Computed values

We ran r²SCAN on CeN [P63mc] (remark: the magnetic order is undecided) and found that its largest atom-resolved magnetic moment is 0.73 Bohr magnetons and its spontaneous magnetization is 0.30 T.
When Be2VN3 [#9] is calculated with r²SCAN, the ΔH_f is -1.09 eV atom⁻¹.
When SrCaMg4BiSb3 [P3m1] is calculated with r2SCAN with the gap of HSE06, with independent particles, the Im(ñ) of the film at 365 nm is 2.49 and the real part of the film's complex refractive index at 365 nm is 3.99.
When KV4O10F [#36] is calculated with r²SCAN, the K_0 is 43 GPa.
When Cu2CdSiTeSe3 [#8] is calculated with HSE06, the lattice thermal conductivity (LTC) along the highest-LTC direction, HSE06-BTE, 300 K is 3.28 W/(m K).
We ran anisotropic Eliashberg theory in r2SCAN on rhombohedral CaC6 and found that its anisotropic Eliashberg Tc with the r2SCAN functional (incl. SOC correction, if any) is 14.6 K.
When BiTa3O10 [Pmm2] is calculated with r²SCAN, the minimum directional electron effective mass is 0.47 m₀, the energy of the next band above the CBM at the same k-point, relative to the CBM is 2.47 eV, the minimum CB to CB+1 separation ΔE_min around the CBM is 2.45 eV, the energy separation between the CBM and the opposite-spin conduction band edge is 0.00 eV, the smallest principal effective mass of holes is 1.43 m₀ and the VB1–VB2 splitting at the VBM is 0.02 eV.
We ran r²SCAN on Li4ZnAlAs3 [#8] and found that its ΔH_f is -0.74 eV atom⁻¹.